DFT-r2SCAN predicts that Cd1 O3 Zn2 (space group Imm2, orthorhombic) has a volume of 13.1 Å³/atom.
DFT-r2SCAN gives Mg2 Pd2 Sr1 (space group I4/mmm, tetragonal) a ratio of the second-greatest to the greatest of the three principal plasma energies of 0.89, a share of sunlight that a flat surface absorbs of 32 %, a transmittance of daylight through a film 10 nm thick of 40 %, a plasmonic quality −ε1/ε2 at 633 nm of 1.04, a reflectance at 633 nm of 70 % and a contrast of the reflectance between polarisations at 633 nm of 4 points.
G0W0 from r2SCAN predicts that O6 Pb1 Sb1 Sr2 (space group P2_1/c, monoclinic) (start: r²SCAN) has a quasiparticle weight Z at the Fermi level by G0W0 from r2SCAN of 0.58, a narrowing of the bands at the Fermi level by G0W0 from r2SCAN of -11 % and an occupied bandwidth by G0W0 from r2SCAN of 1.16 eV.
DFT-HSE06 predicts that alpha-PbO2-type ZnF2 has a theoretical band gap of 6.22 eV. In experiments on ZnF2 (P42/mnm), the band gap is 7.0 eV.
DFT-PBEsol gives Ti2ReOs (space group Fm-3m) a formation energy of -0.55 eV/atom.
Boltzmann equation in r2SCAN predicts that Au1 Ce2 O1 P2 (space group P-1, triclinic) has a share of the lattice thermal conductivity that is tunnelling between modes at 300 K by the Boltzmann equation in r2SCAN of 3.84 % and a mean width of the phonons, as a share of their frequency, at 300 K by the Boltzmann equation in r2SCAN of 1.99 %.
DFT-r2SCAN gives N8 Th6 Y3 (space group P-31m, trigonal) a density of 9.97 g/cm³, an energy above competing phases of 81 meV/atom, a cohesive energy of 6.71 eV/atom and a states at Fermi level of 0.40 per eV per atom.
r2SCAN+rVV10 gives Cd1 Hg1 Zn1 (space group I4mm, tetragonal) a spin polarisation of the current, negative for the minority spin of 0.00 %, a root-mean-square Fermi velocity of 13.33 10⁵ m/s, a lowest plasma frequency of any direction of 7.32 eV, a resistivity times mean free path of 11.0 10⁻¹⁶ Ω m², a resistivity times mean free path, along the best axis of 10.5 10⁻¹⁶ Ω m² and a resistivity times mean free path, along the worst axis of 12.1 10⁻¹⁶ Ω m².
r2SCAN+D3 predicts that O6 Sr2 Ta1 Zn1 (space group R-3, rhombohedral) has a density of 6.91 g/cm³, an energy above competing phases of 65 meV/atom and a states at Fermi level of 0.31 per eV per atom.
DFT-r2SCAN gives C8 Ge1 Si7 (space group P-3m1, trigonal) a bulk modulus of 219 GPa.
DFT-r2SCAN gives In1 O2 Tl1 (space group Ima2, orthorhombic) a density of 7.85 g/cm³, an energy above competing phases of 122 meV/atom and a cohesive energy of 3.83 eV/atom.
r2SCAN+rVV10 gives Al1 Ga1 S3 (space group Cm, monoclinic) a volume of 21.4 Å³/atom.